Calculated properties

Compound; Space group; System; Method; Calculated lowest direct bandgap [eV]; experiment
rhombohedral LiAuF₆; R3̄; +1.6% biaxial strain in the (0001) plane; HSE06@PBE; 4.381; -
MgV2O6; C2/m; at 10 GPa; HSEsol; 4.295; -
trigonal LaAgOS; P3m1; -; DFT (PBE); 0.173; -
gamma-CuBr; F4̄3m; +2% biaxial strain in the (111) plane; GW (G0W0 from PBE); 1.184; unstrained CuBr (cubic, F-43m): band gap 2.94 eV (300 K, direct)